First-principles data

When Sr2Nb2O7 (Cmc21) is measured, the band gap is 3.9 eV (layered perovskite). Sr2Nb2O7 in Cmc21 was studied in DFT (PBEsol), where its computed band gap equals 2.64 eV.
Within PET-OMat-S (machine-learned potential), manganese rhodium arsenide (Mn<sub>2</sub>Rh<sub>3</sub>As) in P-3m1 is found to have a formation energy of -0.26 eV per atom.
Within DFT (PBEsol), Tl2Cu2ZrSe4 in C2/m (-1% biaxial strain in the (001) plane) is found to have an energy relative to the unstrained cell of 1.292 meV/atom and a mean in-plane stress, positive in tension of -0.869 GPa.
In the lab, unstrained NiMoO4 (C2/m) shows an optical gap of 2.81 eV (powder, UV-Vis diffuse reflectance). α-NiMoO<sub>4</sub> (+2.4% biaxial strain in the (001) plane, other dimensions held) was studied in DFT (r2SCAN), where its computed band gap equals 2.42 eV.
rubidium sodium phosphide (Rb<sub>2</sub>NaP) in P6<sub>3</sub>/mmc was studied in DFT (PBEsol), where its volume equals 33.0 Å³ per atom.
Within N12, aluminum gallium sulfide (AlGaS<sub>3</sub>) in R3m is found to have a computed smallest direct gap of 1.378 eV.
Hf5CrMn6 in Immm was studied in DFT (r2SCAN) (remark: doubtful), where its formation energy equals -0.06 eV per atom.
Within SevenNet-0 (machine-learned potential), Hf<sub>4</sub>CO in Cmmm is found to have a formation energy of -1.18 eV per atom.